{"formula": "amorphous In-Ga-Zn oxide (In:Ga:Zn = 1:3:6)", "case": "O atom (bonded to 1 Ga and 2 Zn; 2.66 Å from the defect) at interstitial H (charge -1; as a hydroxyl; nearest metals Zn at 2.5 Å, Ga at 2.5 Å, In at 2.6 Å, Zn at 2.6 Å and Zn at 2.9 Å)", "xc": "r2SCAN meta-GGA", "remark": "not checked against measurements; a learned potential made the glass; metals trap two of the electrons, and in HSE06 such forms are almost never as stable as charge +1; includes a lasting rearrangement of the glass; without the cell's charged background, about 0.2 eV higher per unit of positive charge; with the core hole its sign may differ", "initial-state O 1s binding-energy shift (relative to its element's mean in the defect-free film) [eV]": -0.20, "initial-state O 1s binding-energy shift (relative to the same atom without the defect) [eV]": -0.03}
{"formula": "amorphous InGaZnO4 of low density (5.53 g/cm³)", "case": "O atom (bonded to 1 In and 2 Zn; 3.78 Å from the defect) at interstitial H (charge +1; as a hydroxyl; nearest metals Zn at 2.5 Å, Zn at 2.5 Å, In at 2.8 Å, Zn at 3.4 Å and In at 3.5 Å)", "xc": "r2SCAN meta-GGA", "remark": "not checked against measurements; a learned potential made the glass; without the cell's charged background, about 0.2 eV higher per unit of positive charge; with the core hole its sign may differ", "initial-state O 1s binding-energy shift (relative to its element's mean in the defect-free film) [eV]": -0.16, "initial-state O 1s binding-energy shift (relative to the same atom without the defect) [eV]": 0.23}
{"formula": "amorphous In-Ga-Zn oxide (In:Ga:Zn = 1:3:2)", "case": "O atom (bonded to 2 Ga and 1 Zn; 2.83 Å from the defect) at interstitial H (charge -1; as a hydroxyl; nearest metals Ga at 2.4 Å, Zn at 2.5 Å, In at 3.1 Å, Ga at 3.4 Å and Zn at 3.7 Å)", "xc": "r2SCAN meta-GGA", "remark": "not checked against measurements; a learned potential made the glass; it may ionize in a larger cell; metals trap two of the electrons, and in HSE06 such forms are almost never as stable as charge +1; without the cell's charged background, about 0.2 eV higher per unit of positive charge; with the core hole its sign may differ", "initial-state O 1s binding-energy shift (relative to its element's mean in the defect-free film) [eV]": -0.36, "initial-state O 1s binding-energy shift (relative to the same atom without the defect) [eV]": -0.11}
{"formula": "amorphous In-Ga-Zn-O (In:Ga:Zn = 3:1:1)", "case": "O atom (bonded to 2 In and 1 Ga; 3.91 Å from the defect) at an O vacancy holding one H (charge -1; as H on metal; the missing O was bonded to 2 In and 1 Zn; nearest metals Ga at 1.1 Å, Zn at 1.8 Å, Zn at 2.0 Å, In at 3.3 Å and Zn at 3.4 Å)", "xc": "r2SCAN meta-GGA", "remark": "not checked against measurements; a learned potential made the glass; it may ionize in a larger cell; metals trap two of the electrons, and in HSE06 such forms are almost never as stable as charge +1; without the cell's charged background, about 0.2 eV higher per unit of positive charge; with the core hole its sign may differ", "initial-state O 1s binding-energy shift (relative to its element's mean in the defect-free film) [eV]": -0.44, "initial-state O 1s binding-energy shift (relative to the same atom without the defect) [eV]": -0.08}
{"formula": "amorphous In-Ga-Zn oxide (In:Ga:Zn = 1:2:1)", "case": "O atom (neighbours Ga at 1.85 Å (which has 3 O), In at 2.10 Å (5 O), In at 2.22 Å (6 O); 2.73 Å from the defect) at an O vacancy holding one H (charge +1; as H on metal; the missing O was bonded to 1 In, 1 Ga and 1 Zn; nearest metals Ga at 1.7 Å, Zn at 1.9 Å, In at 2.9 Å, Zn at 3.5 Å and Ga at 3.5 Å)", "xc": "r2SCAN meta-GGA", "remark": "not checked against measurements; a learned potential made the glass; includes a lasting rearrangement of the glass; without the cell's charged background, about 0.2 eV higher per unit of positive charge; with the core hole its sign may differ", "initial-state O 1s binding-energy shift (relative to its element's mean in the defect-free film) [eV]": 0.12, "initial-state O 1s binding-energy shift (relative to the same atom without the defect) [eV]": 0.51}
{"formula": "amorphous In-Ga-Zn-O (In:Ga:Zn = 5:1:6)", "case": "O atom (bonded to 2 In and 1 Zn; 2.79 Å from the defect) at an O vacancy (charge 0; the missing O was bonded to 1 In, 1 Ga and 1 Zn; nearest metals Ga at 1.5 Å, Zn at 1.7 Å, In at 2.4 Å, Zn at 3.2 Å and In at 3.7 Å)", "xc": "r2SCAN meta-GGA", "remark": "not checked against measurements; a learned potential made the glass; with the core hole its sign may differ", "initial-state O 1s binding-energy shift (relative to its element's mean in the defect-free film) [eV]": -0.27, "initial-state O 1s binding-energy shift (relative to the same atom without the defect) [eV]": -0.03}
{"formula": "amorphous In-Ga-Zn-O (In:Ga:Zn = 4:2:3)", "case": "O atom (bonded to 2 In and 1 Zn; 3.13 Å from the defect) at an O vacancy (charge +2; the missing O was bonded to 2 In, 1 Ga and 1 Zn; nearest metals In at 2.0 Å, Zn at 2.3 Å, Ga at 2.3 Å, In at 2.7 Å and In at 3.4 Å)", "xc": "r2SCAN meta-GGA", "remark": "not checked against measurements; a learned potential made the glass; the structure isn't a minimum in HSE06; without the cell's charged background, about 0.2 eV higher per unit of positive charge; with the core hole its sign may differ", "initial-state O 1s binding-energy shift (relative to its element's mean in the defect-free film) [eV]": -0.21, "initial-state O 1s binding-energy shift (relative to the same atom without the defect) [eV]": 0.11}
{"formula": "amorphous In-Ga-Zn oxide (In:Ga:Zn = 10:1:1)", "case": "O atom (neighbours In at 2.16 Å (which has 6 O), In at 2.19 Å (5 O), In at 2.21 Å (5 O), In at 2.41 Å (6 O); 1.77 Å from the defect) at an O vacancy (charge +2; the missing O was bonded to 3 In; nearest metals In at 1.7 Å, In at 2.3 Å, In at 2.4 Å, In at 3.1 Å and In at 3.3 Å)", "xc": "r2SCAN meta-GGA", "remark": "not checked against measurements; a learned potential made the glass; includes a lasting rearrangement of the glass; without the cell's charged background, about 0.2 eV higher per unit of positive charge; with the core hole its sign may differ", "initial-state O 1s binding-energy shift (relative to its element's mean in the defect-free film) [eV]": 0.42, "initial-state O 1s binding-energy shift (relative to the same atom without the defect) [eV]": 0.65}
{"formula": "amorphous In-Zn oxide (In:Zn = 1:2)", "case": "O atom (bonded to 3 In and 1 Zn; 2.97 Å from the defect) at an O vacancy (charge +2; the missing O was bonded to 3 In and 2 Zn; nearest metals Zn at 2.2 Å, In at 2.4 Å, In at 2.4 Å, Zn at 2.4 Å and In at 2.6 Å)", "xc": "r2SCAN meta-GGA", "remark": "not checked against measurements; a learned potential made the glass; without the cell's charged background, about 0.2 eV higher per unit of positive charge; with the core hole its sign may differ", "initial-state O 1s binding-energy shift (relative to its element's mean in the defect-free film) [eV]": 0.82, "initial-state O 1s binding-energy shift (relative to the same atom without the defect) [eV]": 0.44}
{"formula": "amorphous In-Ga-Zn-O (In:Ga:Zn = 4:1:1)", "case": "O atom (bonded to 3 In and 1 Ga; to 2 In and 1 Ga without the defect; 2.59 Å from the defect) at interstitial H (charge -1; as H on metal; nearest metals In at 1.9 Å, In at 2.0 Å, Ga at 2.8 Å, In at 3.0 Å and In at 3.1 Å)", "xc": "r2SCAN meta-GGA", "remark": "not checked against measurements; a learned potential made the glass; usually not the lowest form at this charge; without the cell's charged background, about 0.2 eV higher per unit of positive charge; with the core hole its sign may differ", "initial-state O 1s binding-energy shift (relative to its element's mean in the defect-free film) [eV]": -0.04, "initial-state O 1s binding-energy shift (relative to the same atom without the defect) [eV]": -0.18}
{"formula": "amorphous Ga-Zn-O with Ga:Zn = 1:2", "case": "O atom (bonded to 1 Ga and 3 Zn; 2.99 Å from the defect) at interstitial H (charge -1; as a hydroxyl; nearest metals Zn at 2.4 Å, Ga at 2.5 Å, Zn at 2.5 Å, Zn at 2.5 Å and Ga at 3.0 Å)", "xc": "r2SCAN meta-GGA", "remark": "not checked against measurements; a learned potential made the glass; metals trap two of the electrons, and in HSE06 such forms are almost never as stable as charge +1; without the cell's charged background, about 0.2 eV higher per unit of positive charge; with the core hole its sign may differ", "initial-state O 1s binding-energy shift (relative to its element's mean in the defect-free film) [eV]": 0.04, "initial-state O 1s binding-energy shift (relative to the same atom without the defect) [eV]": -0.42}
{"formula": "amorphous In-Ga-Zn-O (In:Ga:Zn = 2:1:1)", "case": "O atom (bonded to 3 In and 1 Zn; 3.27 Å from the defect) at an O vacancy holding one H (charge +1; as H on metal; the missing O was bonded to 2 In and 1 Ga; nearest metals In at 2.1 Å, In at 2.1 Å, Ga at 2.8 Å, Zn at 3.7 Å and Ga at 3.9 Å)", "xc": "r2SCAN meta-GGA", "remark": "not checked against measurements; a learned potential made the glass; includes a lasting rearrangement of the glass; without the cell's charged background, about 0.2 eV higher per unit of positive charge; with the core hole its sign may differ", "initial-state O 1s binding-energy shift (relative to its element's mean in the defect-free film) [eV]": 0.23, "initial-state O 1s binding-energy shift (relative to the same atom without the defect) [eV]": -0.02}
{"formula": "amorphous In-Ga-Zn-O (In:Ga:Zn = 5:1:3)", "case": "O atom (bonded to 2 In and 2 Zn; 3.10 Å from the defect) (the higher in shift of 2 such) at an O vacancy (charge 0; the missing O was bonded to 3 In and 1 Zn; nearest metals Zn at 1.6 Å, In at 2.0 Å, In at 2.2 Å, In at 2.4 Å and In at 3.6 Å)", "xc": "r2SCAN meta-GGA", "remark": "not checked against measurements; a learned potential made the glass; it may ionize in a larger cell; with the core hole its sign may differ", "initial-state O 1s binding-energy shift (relative to its element's mean in the defect-free film) [eV]": 0.24, "initial-state O 1s binding-energy shift (relative to the same atom without the defect) [eV]": 0.00}
{"formula": "amorphous In-Ga-O with In:Ga = 1:1", "case": "O atom (neighbours Ga at 1.95 Å (which has 5 O), In at 2.08 Å (5 O), In at 2.27 Å (6 O), In at 2.39 Å (6 O)), defect-free, quenched sample 2", "xc": "r2SCAN meta-GGA", "remark": "not checked against measurements; a learned potential made the glass", "initial-state O 1s binding-energy shift (relative to its element's mean in the defect-free film) [eV]": 0.58}
{"formula": "amorphous In-Zn-O with In:Zn = 1:3", "case": "O atom (bonded to 2 In and 2 Zn; 3.07 Å from the defect) at interstitial H (charge -1; as a hydroxyl; nearest metals Zn at 2.6 Å, In at 2.7 Å, In at 2.8 Å, Zn at 2.9 Å and Zn at 2.9 Å)", "xc": "r2SCAN meta-GGA", "remark": "not checked against measurements; a learned potential made the glass; it may ionize in a larger cell; metals trap two of the electrons, and in HSE06 such forms are almost never as stable as charge +1; without the cell's charged background, about 0.2 eV higher per unit of positive charge; with the core hole its sign may differ", "initial-state O 1s binding-energy shift (relative to its element's mean in the defect-free film) [eV]": 0.17, "initial-state O 1s binding-energy shift (relative to the same atom without the defect) [eV]": 0.00}
{"formula": "amorphous In-Zn-O with In:Zn = 2:1", "case": "O atom (bonded to 1 In and 3 Zn; 2.49 Å from the defect) at an O vacancy (charge +2; the missing O was bonded to 1 In and 3 Zn; nearest metals Zn at 2.0 Å, Zn at 2.0 Å, Zn at 2.3 Å, In at 2.7 Å and In at 3.3 Å)", "xc": "r2SCAN meta-GGA", "remark": "not checked against measurements; a learned potential made the glass; without the cell's charged background, about 0.2 eV higher per unit of positive charge; with the core hole its sign may differ", "initial-state O 1s binding-energy shift (relative to its element's mean in the defect-free film) [eV]": 0.37, "initial-state O 1s binding-energy shift (relative to the same atom without the defect) [eV]": 0.61}
{"formula": "amorphous In-Ga-Zn-O (In:Ga:Zn = 3:1:2)", "case": "O atom (bonded to 2 In and 1 Ga; 3.16 Å from the defect) at an O vacancy (charge 0; the missing O was bonded to 3 In and 1 Zn; nearest metals Zn at 1.6 Å, In at 1.9 Å, In at 2.5 Å, In at 2.9 Å and In at 3.1 Å)", "xc": "r2SCAN meta-GGA", "remark": "not checked against measurements; a learned potential made the glass; it may ionize in a larger cell; with the core hole its sign may differ", "initial-state O 1s binding-energy shift (relative to its element's mean in the defect-free film) [eV]": 0.04, "initial-state O 1s binding-energy shift (relative to the same atom without the defect) [eV]": -0.26}
{"formula": "amorphous In-Zn-O with In:Zn = 1:5", "case": "O atom (bonded to 2 In and 2 Zn; 2.76 Å from the defect) at an O vacancy holding two H (charge 0; as two H on metals; the missing O was bonded to 3 In; nearest metals In at 2.0 Å, In at 2.3 Å, In at 2.8 Å, Zn at 3.5 Å and Zn at 3.6 Å)", "xc": "r2SCAN meta-GGA", "remark": "not checked against measurements; a learned potential made the glass; with the core hole its sign may differ", "initial-state O 1s binding-energy shift (relative to its element's mean in the defect-free film) [eV]": 0.07, "initial-state O 1s binding-energy shift (relative to the same atom without the defect) [eV]": 0.10}
{"formula": "amorphous In-Zn oxide (In:Zn = 1:1)", "case": "O atom (neighbours Zn at 2.01 Å (which has 4 O), In at 2.12 Å (5 O), In at 2.24 Å (5 O)), defect-free, quenched sample 1", "xc": "r2SCAN meta-GGA", "remark": "not checked against measurements; a learned potential made the glass", "initial-state O 1s binding-energy shift (relative to its element's mean in the defect-free film) [eV]": 0.15}
{"formula": "amorphous In2O3", "case": "O atom (bonded to 3 In; 2.94 Å from the defect) at an O vacancy (charge 0; the missing O was bonded to 4 In; nearest metals In at 2.0 Å, In at 2.0 Å, In at 2.4 Å, In at 2.7 Å and In at 4.0 Å)", "xc": "r2SCAN meta-GGA", "remark": "not checked against measurements; a learned potential made the glass; it may ionize in a larger cell; with the core hole its sign may differ", "initial-state O 1s binding-energy shift (relative to its element's mean in the defect-free film) [eV]": -0.01, "initial-state O 1s binding-energy shift (relative to the same atom without the defect) [eV]": 0.25}
{"formula": "amorphous Ga2O3", "case": "O atom (bonded to 3 Ga; 3.22 Å from the defect) at an O vacancy holding one H (charge -1; as H on metal; the missing O was bonded to 3 Ga; nearest metals Ga at 1.3 Å, Ga at 1.8 Å, Ga at 2.5 Å, Ga at 3.0 Å and Ga at 3.1 Å)", "xc": "r2SCAN meta-GGA", "remark": "not checked against measurements; a learned potential made the glass; metals trap two of the electrons, and in HSE06 such forms are almost never as stable as charge +1; without the cell's charged background, about 0.2 eV higher per unit of positive charge; with the core hole its sign may differ", "initial-state O 1s binding-energy shift (relative to its element's mean in the defect-free film) [eV]": 0.34, "initial-state O 1s binding-energy shift (relative to the same atom without the defect) [eV]": -0.38}
{"formula": "amorphous In-Ga-Zn-O (In:Ga:Zn = 2:1:2)", "case": "O atom (bonded to 2 In and 2 Zn; 3.14 Å from the defect) at interstitial H (charge -1; as a hydroxyl; nearest metals Zn at 2.5 Å, In at 2.7 Å, Ga at 2.7 Å, Ga at 2.9 Å and Ga at 3.0 Å)", "xc": "r2SCAN meta-GGA", "remark": "not checked against measurements; a learned potential made the glass; it may ionize in a larger cell; metals trap two of the electrons, and in HSE06 such forms are almost never as stable as charge +1; includes a lasting rearrangement of the glass; without the cell's charged background, about 0.2 eV higher per unit of positive charge; with the core hole its sign may differ", "initial-state O 1s binding-energy shift (relative to its element's mean in the defect-free film) [eV]": -0.29, "initial-state O 1s binding-energy shift (relative to the same atom without the defect) [eV]": -0.38}
{"formula": "amorphous Ga-Zn oxide (Ga:Zn = 1:1)", "case": "O atom (bonded to 2 Ga and 1 Zn; 2.74 Å from the defect) at an O vacancy holding two H (charge +2; as one H on metal and a hydroxyl; the missing O was bonded to 2 Ga and 2 Zn; nearest metals Ga at 1.8 Å, Zn at 2.6 Å, Zn at 2.9 Å, Ga at 3.0 Å and Zn at 3.1 Å)", "xc": "r2SCAN meta-GGA", "remark": "not checked against measurements; a learned potential made the glass; without the cell's charged background, about 0.2 eV higher per unit of positive charge; with the core hole its sign may differ", "initial-state O 1s binding-energy shift (relative to its element's mean in the defect-free film) [eV]": 0.37, "initial-state O 1s binding-energy shift (relative to the same atom without the defect) [eV]": 0.00}
{"formula": "amorphous In-Ga-O with In:Ga = 1:5", "case": "O atom (neighbours Ga at 1.83 Å (which has 4 O), Ga at 1.88 Å (4 O), Ga at 2.14 Å (5 O)), defect-free, quenched sample 2", "xc": "r2SCAN meta-GGA", "remark": "not checked against measurements; a learned potential made the glass", "initial-state O 1s binding-energy shift (relative to its element's mean in the defect-free film) [eV]": 0.09}